We ran optB88-vdW on monoclinic SnTaZrTe6 (Cm) and found that its N(E) within ~0.2 eV of E_F is 0.384 states/eV per atom.

We ran SOGGA on tetragonal GaCr7 (I4/mmm) (remark: doubtful) and found that its N(E) within ~0.2 eV of E_F is 0.551 states/eV per atom, its degree of spin polarisation around E_F is 6.32 % and its highest spin moment of any atom is 1.197 μ_B.